Simulation summary

Cu [Fm-3m], Ta-C pair (Ta on Cu's site and interstitial C), 108-site supercell, 1.98 Å apart, sharing 4 host neighbours, C beside 5 Cu / r2SCAN (remark: not checked against measurements) / binding energy (positive if they attract): 0.912 eV
Al (aluminum) [Fm-3m], H_i-S_Al defect pair (S off-center), 108-site supercell, 2.65 Å apart, sharing 2 host neighbours, H beside 4 Al, S beside 3 Al / PBEsol on rescaled r²SCAN geometries (remark: not checked against measurements; takes r2SCAN's k-mesh correction, which is too large for this functional; may include binding to the vacancy beside S) / binding energy (positive if they attract): 0.107 eV
Mo (molybdenum) [Im-3m], interstitial C paired with Ti substituting for Mo, 108-site supercell / PBEsol on rescaled r²SCAN geometries (remark: not checked against measurements; the interaction reaches far, so further shells and periodic images may matter) / binding energy (of the most stable configuration found, positive if they attract): 0.272 eV